Computed values

According to PET-MAD-S 1.6 (machine-learned potential), Li2ZnGeTe2Se2 [P1] has a formation energy of -0.78 eV per atom.